First-principles data

At the r2SCAN on PBEsol geometries level, randomly placed F atoms on Ru sites in Ru in P63/mmc (3.1 per 100 lattice sites) (remark: many defects may have changed form on relaxing) shows a N(EF) of 0.79 states/(eV atom). At the LDA on PBEsol geometries level, Ru36W54N10 in the amorphous state (melt-quenched) (remark: a learned potential made the glass) shows an electronic density of states at the Fermi energy of 0.73 states/(eV atom). According to DFT-PBEsol, Zn randomly substituted for Al in Al in Fm-3m, cubic (25.0 per 100 lattice sites) has a N(EF) of 0.38 states/(eV atom). According to LDA on PBEsol geometries, chemical (antisite) disorder in Al3Pt2 in P-3m1, trigonal (long-range order parameter 0.00, where 1 is ordered and 0 random) (remark: the lattice partly rebuilt itself on relaxing; a cell changed shape, which a film might not allow; not fully relaxed) has a N(EF) of 0.29 states/(eV atom) and a per-atom energy increase over the pristine crystal of 0.312 eV atom⁻¹. At the RPBE on rescaled r2SCAN geometries level, a free-standing 2.12 nm thick (001) film of Os2Al3 in I4/mmm (15 atomic layers, both faces Al-terminated and cut 1.26 Å above the next Os layer) shows a N(EF) of 0.284 states/(eV atom). According to RPBE on rescaled r2SCAN geometries, an unsupported nanowire of diameter 0.83 nm with its axis along [2-1-10], made of Si2Ta in P6222, hexagonal (18 atoms per repeat, as Ta6Si12) (remark: partly reconstructed from the ideal cut) has a N(EF) of 0.328 states/(eV atom). At the DFT-PBEsol level, I randomly substituted for W in W in Im-3m, cubic (6.0 per 100 lattice sites) shows a N(EF) of 0.48 states/(eV atom). According to RPBE on rescaled r2SCAN geometries, an isolated 0.45 nm thick (101) slab of Al3Hf in I4/mmm, tetragonal (D022 structure, 5 atomic layers, both faces Al-terminated and cut 0.90 Å above the next Al layer) has a N(EF) of 0.581 states/(eV atom). At the LDA on PBEsol geometries level, Ti60W15N25 in the amorphous state (melt-quenched) (remark: a learned potential made the glass) shows an electronic density of states at the Fermi energy of 0.80 states/(eV atom). According to LDA on PBEsol geometries, Ti60C15N25 in the amorphous state (melt-quenched) (remark: some light atoms bonded to each other; not fully relaxed; a learned potential made the glass) has an electronic density of states at the Fermi energy of 0.60 states/(eV atom). At the LDA on PBEsol geometries level, Ti randomly substituted for Mo in Mo in Im-3m, cubic (6.0 per 100 lattice sites) shows a N(EF) of 0.54 states/(eV atom). According to LDA on PBEsol geometries, oxygen atoms inserted at random interstitial positions in CoSi in P213, cubic (6.2 per 100 lattice sites, begun with parallel moments) has a N(EF) of 0.36 states/(eV atom). According to r2SCAN on PBEsol geometries, Zn randomly substituted for Al in AlNi in Pm-3m, cubic (6.1 per 100 lattice sites, or 12% of the Al sites) has a N(EF) of 0.43 states/(eV atom). According to LDA on PBEsol geometries, Cl randomly substituted for Si in NiSi in Pnma, orthorhombic (3.1 per 100 lattice sites, or 6% of the Si sites) has a N(EF) of 0.33 states/(eV atom). According to DFT (r2SCAN), an isolated 0.89 nm thick (001) slab of AlCu3 in Pmmn, orthorhombic (with the a axis shorter than b, 8 atomic layers, both faces Al/Cu-terminated and cut 0.77 Å above the next Cu layer) has a N(EF) of 0.260 states/(eV atom). At the LDA on PBEsol geometries level, Ir35Ta65 in the amorphous state (melt-quenched) (remark: not fully relaxed; a learned potential made the glass) shows an electronic density of states at the Fermi energy of 0.77 states/(eV atom).